Calculated properties

Task: estimate the HSE06 result for Ge4S2SeTe [Pm, monoclinic] (44% unlike-species pairs, Pm ordering) (remark: doubtful: it includes the strain energy of another functional's geometry).
Answer: energy relative to the Pm order with 22% unlike pairs 62.65 meV/atom